Simulation summary

[r2SCAN+rVV10] HfSiO₄(100) covered by Re(0001): metal–substrate distance = 2.08 Å
[r2SCAN+rVV10] P-3m1 MgO2H2(0001) on R-3m B6P(0001), fit 2: work of separation per unit area = 0.278 J/m^2, smallest cross-interface atomic separation = 2.31 Å, dipole potential step across the interface = -0.649 eV
[r2SCAN+rVV10] Cu₂O(111)/WSe₂(0001) interface: work of separation per unit area = 0.463 J/m^2, smallest cross-interface atomic separation = 2.70 Å, dipole potential step across the interface = 0.623 eV
[r2SCAN+rVV10] P-3m1 Ti2O(0001) on Fm-3m CoSi2(111), fit 2: work of separation per unit area = 4.49 J/m^2, smallest cross-interface atomic separation = 2.45 Å, contact potential difference Φ(Ti₂O) − Φ(CoSi₂) = -0.385 eV
[r2SCAN+rVV10] I4/mmm Ca4P2O(001) on F-43m InP(110): work of separation per unit area = 0.701 J/m^2, smallest cross-interface atomic separation = 2.68 Å, dipole potential step across the interface = -1.66 eV
[r2SCAN+rVV10 with HSE06 band edges] VNi₃(001)/tetragonal BaTiO₃(100) interface (remark: this method failed a lab check: a barrier's change between two metals on one substrate): Schottky barrier Φ_n = 0.116 eV, Schottky barrier Φ_p = 3.17 eV
[DFT-r2SCAN] Ti3SnO8 (P2): incompressibility = 217 GPa
[r2SCAN+rVV10 with HSE06 band edges] Cmc21 Mg2PN3(100) on Pm-3m SrMnO3(111): ΔE_v (Mg₂PN₃ relative to SrMnO₃) = 1.00 eV, ΔE_c (Mg₂PN₃ relative to SrMnO₃) = 4.20 eV
[r2SCAN+rVV10 with HSE06 band edges] Sb₂S₃(100)/MgGeP₂(001): ΔE_v (Sb₂S₃ relative to MgGeP₂) = -0.240 eV, ΔE_c (Sb₂S₃ relative to MgGeP₂) = -0.540 eV
[r2SCAN+rVV10] As(0001)/WS₂(0001) interface (remark: this method failed a lab check: work of separation): work of separation per unit area = 0.296 J/m^2
[DFT-r2SCAN] a-Al₂Ge₂O₇/GaN interface (remark: a learned potential made the glass): dielectric layer mass density = 3.19 g/cm3, insulator ε_∞ = 2.50
[r2SCAN+rVV10] AgCl(100)/GaAs(110) interface: work of separation per unit area = 0.783 J/m^2, smallest cross-interface atomic separation = 2.38 Å, dipole potential step across the interface = -0.815 eV
[r2SCAN+rVV10] Al(100)/YSe(100) interface, coincidence cell 2: work of separation per unit area = 1.36 J/m^2, smallest cross-interface atomic separation = 2.99 Å, contact potential difference Φ(Al) − Φ(YSe) = 1.52 eV
[r2SCAN with HSE06 band edges] Pd₂Si/Ga₂AsP(110) interface (remark: this method failed a lab check: a barrier's change between two contacts on one III–V crystal; this method failed a lab check: a barrier's change between two nitrides or other such compounds on Si or Ge): Schottky barrier Φ_n = 1.20 eV, Schottky barrier Φ_p = 0.606 eV
[r2SCAN+rVV10] FeNi₃(110)/Ta₂N(101̄0) interface: work of separation per unit area = 4.20 J/m^2, smallest cross-interface atomic separation = 1.90 Å, contact potential difference Φ(FeNi₃) − Φ(Ta₂N) = 0.185 eV
[r2SCAN+rVV10 with HSE06 band edges] SrZn₂As₂(101̄1)/Ge(110), coincidence cell 3: ΔE_v (SrZn₂As₂ relative to Ge) = -0.500 eV, ΔE_c (SrZn₂As₂ relative to Ge) = -0.0839 eV
[r2SCAN+rVV10] tetragonal zirconia-structured HfO₂(101) covered by CuZn(110): metal–substrate distance = 2.36 Å
[r2SCAN+rVV10] Ta₂Te₃ homobilayer: interlayer normal stiffness = 65.0 GPa/nm, interlayer sliding stiffness = 17.2 GPa/nm, vertical gap between the layers' outermost atomic centres = 2.42 Å
[r2SCAN+rVV10] R3m InSe(0001) on F-43m CdS(111)B, fit 2: work of separation per unit area = 0.410 J/m^2, smallest cross-interface atomic separation = 2.63 Å, dipole potential step across the interface = -0.259 eV
[HSE06 + SOC] junction between Si₁₋ₓGeₓ (x = 0.0625) and Si₁₋ₓGeₓ (x = 0.28125), strained to Si₀.₇₅Ge₀.₂₅ (110): ΔE_c (Si₀.₇₁₈₇₅Ge₀.₂₈₁₂₅ relative to Si₀.₉₃₇₅Ge₀.₀₆₂₅) = 0.112 eV, ΔE_v (Si₀.₉₃₇₅Ge₀.₀₆₂₅ relative to Si₀.₇₁₈₇₅Ge₀.₂₈₁₂₅) = -0.153 eV, theoretical E_g(Si₀.₉₃₇₅Ge₀.₀₆₂₅) = 1.06 eV, theoretical E_g(Si₀.₇₁₈₇₅Ge₀.₂₈₁₂₅) = 1.01 eV
[r2SCAN+rVV10 with HSE06 band edges] IrF₃(101̄1)/SnO₂(100): ΔE_v (IrF₃ relative to SnO₂) = 1.65 eV, ΔE_c (IrF₃ relative to SnO₂) = 2.02 eV
[DFT-r2SCAN] a-SiO₂/a-HfO₂ heterostructure with a ternary oxide interlayer of 50 cation% Sr and 50 cation% Zr (remark: a learned potential made the glass): ΔV_th = -0.602 V, additional thickness = 2.55 Å, ΔE per cation vs. crystalline oxide = -0.470 eV
[DFT-r2SCAN] a-ZrO₂ covered by Ni₃Fe (remark: a learned potential made the glass; this method failed a lab check: effective work function on HfO₂): effective work function = 4.38 eV
[r2SCAN+rVV10] cubic C(110)/TaRuSb(110) interface: smallest cross-interface atomic separation = 2.14 Å